First-principles data

[PBEsol] β-Si3N4(0001) with 6.0 Si-H and 6.0 NH per nm², band of the Si-H stretch of SiH bonded to three N (9 modes per cell), computational cell 1.5 nm² in area (remark: not checked against measurements; rough, from few k-points): sum of the two in-plane components of the infrared intensity per cell = 1300 km/mol
[r2SCAN] chlorine interstitial (Cl_i) in low-density amorphous InGaZnO₄, density 4.75 g/cc, form at this site for q = -1: chloride ion, bonds: Cl–Zn 2.25 Å and Cl–Zn 2.67 Å, E_C − E_F = 0 eV, reference: ½Cl₂ (remark: a learned potential made the glass; not checked against measurements; one site in one model): formation energy in charge state -1 = -2.29 eV
[LDA] Ge-substituted Al₀.₇₅Sc₀.₂₅N in the zinc blende structure, 18.8% of cation sites, charge-balanced by empty cation sites (6.25% of cation sites), cell and ions relaxed to zero stress, single Al₂₄Sc₁₂Ge₉N₄₈ SQS cell (remark: not checked against measurements): ΔE relative to wurtzite = 64.7 meV per formula unit
[CCSD(T)//PBE0-D3(BJ)] the gas-phase reaction GeH3(NH2) → GeH3 + NH2 (remark: not checked against measurements): BDE_298 = 349.4 kJ mol⁻¹